{"formula": "Li35CoO36", "sg": "R-3m", "xc": "Hartree-Fock", "highest spin moment of any atom [μB]": 1.971}
{"formula": "BaMnO3", "sg": "R3m", "xc": "optPBE-vdW", "highest spin moment of any atom [μB]": 2.554, "expt.": "BaMnO3 (hexagonal, P63/mmc): ordered moment = 3 μB (for Mn, 1.8 K)"}
{"formula": "barium manganese platinum oxide BaMnPtO6", "sg": "P312", "case": "(11-20) face, 10.2 Å film", "xc": "DFT (r2SCAN)", "highest spin moment of any atom [μB]": 2.484}
{"formula": "palmierite-type strontium orthovanadate", "case": "Al incorporated on the vanadium sublattice (Al_V), 12.5% Al", "xc": "DFT (r2SCAN)", "remark": "doubtful: the cell's symmetry or starting geometry may have kept it from a lower structure", "highest spin moment of any atom [μB]": 0.425}
{"formula": "lanthanum molybdenum oxide La3MoO6", "sg": "R-3", "case": "neutral Cu in an interstitial position (Cu_i), 40-atom cell", "xc": "DFT (PBEsol)", "remark": "not the ground state", "highest spin moment of any atom [μB]": 1.548}
{"formula": "Ba2FeTaO6 (barium iron tantalate)", "sg": "Fm-3m", "xc": "DFT (PBEsol)", "remark": "not the ground state", "highest spin moment of any atom [μB]": 3.924}
{"formula": "InGaAl3P5", "sg": "Cm", "case": "neutral P vacancy (site 3 of 5), 30-atom cell", "xc": "DFT (r2SCAN)", "highest spin moment of any atom [μB]": 0.077}
{"formula": "GeLi2O5V", "sg": "P4/nmm", "xc": "PBEsol+U", "highest spin moment of any atom [μB]": 1.022}
{"formula": "As3Ga5InN3", "sg": "P3m1", "case": "C incorporated on the N sublattice (C_N) (site 1 of 3), 1 in 12", "xc": "DFT-LDA", "highest spin moment of any atom [μB]": 0.056}
{"formula": "GaAl3PAs3", "sg": "P3m1", "case": "neutral As vacancy (next to 3 Al and 1 Ga), 32-atom cell", "xc": "DFT (r2SCAN)", "highest spin moment of any atom [μB]": 0.084}
{"formula": "MoOCl3 (molybdenum oxytrichloride)", "sg": "C2", "case": "P incorporated on the O sublattice (P_O), 1 in 6", "xc": "rVV10", "remark": "doubtful: the result may have an error that comes from the set-up or the analysis", "highest spin moment of any atom [μB]": 0.472}
{"formula": "CCrN4Ti4", "sg": "R3m", "xc": "hybrid DFT (HSE06)", "highest spin moment of any atom [μB]": 2.546}
{"formula": "F5OTiTl3", "sg": "P1", "case": "Nb incorporated on the Ti sublattice (Nb_Ti), 1 in 4", "xc": "DFT (PBEsol)", "remark": "doubtful: two programs disagree under PBEsol", "highest spin moment of any atom [μB]": 0.350}
{"formula": "vanadium cadmium iodide VCdI4", "sg": "C2/m", "xc": "HSE06+D3", "highest spin moment of any atom [μB]": 2.679}
{"formula": "La2NiTiO6", "sg": "P21/c", "case": "(010) surface, 11.1 Å film", "xc": "WC", "highest spin moment of any atom [μB]": 1.537}
{"formula": "manganese palladium oxide MnPdO4", "sg": "C2/m", "xc": "mTASK", "remark": "not the ground state", "highest spin moment of any atom [μB]": 3.289}